DFT results

Compound  Symmetry  Method  Result
monoclinic InAl$_2$N$_3$  Cc, monoclinic  r2SCAN  bandgap pressure coefficient α$_P$ 27.9 meV/GPa; computed slope of E$_g$ versus the natural logarithm of volume -5.14 eV; computed rate of change of the minimum vertical gap with the natural logarithm of volume -5.63 eV; bulk modulus −V(∂P/∂V) 184 GPa
trigonal Li$_2$RuBr$_6$  P-31m, trigonal  r2SCAN+rVV10  bandgap pressure coefficient α$_P$ -82.8 meV/GPa; computed slope of E$_g$ versus the natural logarithm of volume 1.31 eV; computed rate of change of the minimum vertical gap with the natural logarithm of volume 1.32 eV; volume dependence of the magnetic moment, ∂ln m/∂ln V 0.31; bulk modulus −V(∂P/∂V) 15.8 GPa
GeBr2  P21/c  r2SCAN+rVV10  bandgap pressure coefficient α$_P$ -71.5 meV/GPa; computed slope of E$_g$ versus the natural logarithm of volume 0.97 eV; computed rate of change of the minimum vertical gap with the natural logarithm of volume 0.76 eV; bulk modulus −V(∂P/∂V) 13.6 GPa
triclinic C$_{14}$H$_{28}$CoN$_2$O$_{12}$  P-1, triclinic  r2SCAN+U+rVV10  bandgap pressure coefficient α$_P$ -64.0 meV/GPa; computed slope of E$_g$ versus the natural logarithm of volume 0.98 eV; computed rate of change of the minimum vertical gap with the natural logarithm of volume 0.99 eV; volume dependence of the magnetic moment, ∂ln m/∂ln V -0.01; bulk modulus −V(∂P/∂V) 15.3 GPa
monoclinic MnPdO$_4$  P2$_1$/c, monoclinic  r2SCAN+U  bandgap pressure coefficient α$_P$ 22.2 meV/GPa; computed slope of E$_g$ versus the natural logarithm of volume -4.80 eV; computed rate of change of the minimum vertical gap with the natural logarithm of volume -4.87 eV; volume dependence of the magnetic moment, ∂ln m/∂ln V 0.56; bulk modulus −V(∂P/∂V) 216 GPa
tetragonal MgNbMoO$_6$  P4$_2$nm, tetragonal  r2SCAN+U  bandgap pressure coefficient α$_P$ -9.1 meV/GPa; computed slope of E$_g$ versus the natural logarithm of volume 1.72 eV; computed rate of change of the minimum vertical gap with the natural logarithm of volume 1.59 eV; volume dependence of the magnetic moment, ∂ln m/∂ln V 0.43; bulk modulus −V(∂P/∂V) 190 GPa
monoclinic Ca$_2$Ti$_6$O$_{11}$N$_2$  Cm, monoclinic  r2SCAN  bandgap pressure coefficient α$_P$ -15.4 meV/GPa; computed slope of E$_g$ versus the natural logarithm of volume 1.93 eV; computed rate of change of the minimum vertical gap with the natural logarithm of volume 0.24 eV; bulk modulus −V(∂P/∂V) 125 GPa
rhombohedral CuGaF$_6$  R-3, rhombohedral  r2SCAN  bandgap pressure coefficient α$_P$ 29.3 meV/GPa; computed slope of E$_g$ versus the natural logarithm of volume -1.39 eV; computed rate of change of the minimum vertical gap with the natural logarithm of volume -1.35 eV; volume dependence of the magnetic moment, ∂ln m/∂ln V -0.08; bulk modulus −V(∂P/∂V) 47.4 GPa
monoclinic C$_8$H$_{10}$BrN$_3$O$_2$  Cc, monoclinic  r2SCAN+rVV10  bandgap pressure coefficient α$_P$ -28.0 meV/GPa; computed slope of E$_g$ versus the natural logarithm of volume 0.48 eV; computed rate of change of the minimum vertical gap with the natural logarithm of volume 0.19 eV; bulk modulus −V(∂P/∂V) 17.1 GPa
rhombohedral Mg$_2$AlSbO$_6$  R3, rhombohedral  r2SCAN  bandgap pressure coefficient α$_P$ 48.9 meV/GPa; computed slope of E$_g$ versus the natural logarithm of volume -9.48 eV; computed rate of change of the minimum vertical gap with the natural logarithm of volume -9.64 eV; bulk modulus −V(∂P/∂V) 194 GPa
BiS  Pnma  r2SCAN+rVV10  bandgap pressure coefficient α$_P$ -48.4 meV/GPa; computed slope of E$_g$ versus the natural logarithm of volume 1.34 eV; computed rate of change of the minimum vertical gap with the natural logarithm of volume 1.79 eV; bulk modulus −V(∂P/∂V) 27.6 GPa
CaNb2O4  Pbcm  r2SCAN  bandgap pressure coefficient α$_P$ 13.0 meV/GPa; computed slope of E$_g$ versus the natural logarithm of volume -2.13 eV; computed rate of change of the minimum vertical gap with the natural logarithm of volume -1.61 eV; bulk modulus −V(∂P/∂V) 164 GPa